Simulation summary

| formula | symmetry | method | result |
|---|---|---|---|
| Sc4Pd3Ga16 | P4/mmm, #123 | r²SCAN | interband ε2 (3 eV) 18; interband ε2 (5 eV) 8.8 |
| Ti2Co4Al3 | P-3m1 | r²SCAN | interband ε2 (0.5 eV) 31; interband ε2 (0.75 eV) 23; interband ε2 (1 eV) 21; interband ε2 (1.25 eV) 20; interband ε2 (1.5 eV) 17; interband ε2 (2 eV) 19 |
| Hf4SnSi | P4/mcc, #124 | r²SCAN | interband ε2 (0.5 eV) 43; interband ε2 (0.75 eV) 32; interband ε2 (1 eV) 26; interband ε2 (1.25 eV) 24; interband ε2 (1.5 eV) 20; interband ε2 (2 eV) 17 |
| Ag2Au2Al | Cmc21, #36 | r²SCAN | interband ε2 (0.5 eV) 112; interband ε2 (0.75 eV) 50; interband ε2 (1 eV) 36; interband ε2 (1.25 eV) 28; interband ε2 (1.5 eV) 22; interband ε2 (2 eV) 13 |
| ThPd | Pnma, #62 | r²SCAN | interband ε2 (3 eV) 10; interband ε2 (5 eV) 10 |
| MgHf2Zr2 | C2/c | r²SCAN | interband ε2 (3 eV) 16; interband ε2 (5 eV) 6.1 |
| Y2Al3Sn4 | Cmce, #64 | r²SCAN | interband ε2 (0.5 eV) 72; interband ε2 (0.75 eV) 62; interband ε2 (1 eV) 58; interband ε2 (1.25 eV) 53; interband ε2 (1.5 eV) 42; interband ε2 (2 eV) 33 |
| TiNb2Ir | Ama2, #40 | r²SCAN | interband ε2 (3 eV) 17; interband ε2 (5 eV) 13 |
| Ag2GaAl3 | P63/mmc, #194 | r²SCAN | interband ε2 (0.5 eV) 135; interband ε2 (0.75 eV) 108; interband ε2 (1 eV) 97; interband ε2 (1.25 eV) 64; interband ε2 (1.5 eV) 52; interband ε2 (2 eV) 29 |
| CaZn12 | I4/mmm, #139 | r²SCAN | interband ε2 (3 eV) 13; interband ε2 (5 eV) 3.5 |
| MgAu2Ga | P63/mmc, #194 | r²SCAN | interband ε2 (0.5 eV) 37; interband ε2 (0.75 eV) 22; interband ε2 (1 eV) 10; interband ε2 (1.25 eV) 19; interband ε2 (1.5 eV) 22; interband ε2 (2 eV) 21 |
| OsBe4Si | F-43m | r²SCAN | interband ε2 (0.5 eV) 4.6; interband ε2 (0.75 eV) 5.4; interband ε2 (1 eV) 3.1; interband ε2 (1.25 eV) 2.9; interband ε2 (1.5 eV) 4.8; interband ε2 (2 eV) 14 |